{"compound": "Ni1 V1", "space_group": "P4/nmm", "method": "r²SCAN", "a-axis length [Å]": 2.944, "c [Å]": 5.444, "calculated density [g/cc]": 7.715, "mean nearest-neighbour (NN) spacing [Å]": 2.423, "average distance from V to its 14 nearest neighbors [Å]": 2.668}
{"compound": "O6 Te1 W1", "space_group": "R-3", "method": "GW (G0W0@HSE06)", "computed bandgap energy [eV]": 3.94}
{"compound": "Ta2ZrTiSi2", "space_group": "C2/m", "method": "HSE", "computed bandgap energy [eV]": 0.00}
{"compound": "Cu2Al3", "space_group": "P-3m1", "method": "HSE", "mean atomic volume [Å3/atom]": 14.8}